crystal & space group & case & functional & remark & result \\
\hline
BaCa$_{3}$O$_{4}$ & Cmmm & under 6 GPa pressure & HSE12s & - & calculated energy gap 4.5 eV \\
Sr2ZnH6 & I4/mmm & - & PET-MAD-S 1.6 (machine-learned potential) & without LO-TO splitting & top zone-centre optical mode 1435 1/cm \\